Calculations on HfSnS$_4$ in P-3m1 ([11-20] axis strained by +1.6%, remaining dimensions unchanged) with rev-vdW-DF2 (remark: doubtful) yield a mean electron effective mass of 0.46 m_e.
Calculations on Ba$_3$SrTe$_4$ in Pm-3m (uniaxially strained by +2% along [110]) with GGA-PBEsol yield a mean electron effective mass of 0.35 m_e.
With SCAN, we obtain for Cd$_4$Se$_3$Te in Cm (+3.38% shear deformation between [010] and [100]) a mean electron effective mass of 0.08 m_e.
Calculations on Pb$_2$HfTiO$_6$ in P4/mmm with GGA-PBEsol (remark: doubtful: the differences between the cells may be largely numerical noise or rounding) yield a mean electron effective mass of 0.73 m_e.
Calculations on HfGeO4 in P-4m2 with GGA-PBE yield a mean electron effective mass of 0.26 m_e.
Calculations on cubic strontium stannate in Pm-3m with GGA-PBEsol yield a mean electron effective mass of 0.20 m_e.
Calculations on Ag$_2$FBr in P4/nmm with revPBE (remark: doubtful: it relaxed to a cell whose proportions differ from the given one's by over 8%) yield a mean electron effective mass of 0.38 m_e.
Calculations on GaAlP$_2$ in P3m1 (uniaxially strained by +0.8% along [0001]) with r²SCAN yield a mean electron effective mass of 0.28 m_e.